Formula & Symmetry & Functional & First-order pressure coefficient of the electronic gap [meV/GPa] & Calculated dE_g/d ln V [eV] & Calculated dE_g^dir/d ln V [eV] & log-log slope of magnetic moment versus volume & Bulk modulus −V(∂P/∂V) [GPa] \\
\hline
K3GdF6 & P21/c & r2SCAN & 3.3 & -0.11 & -2.77 & 0.00 & 32.6 \\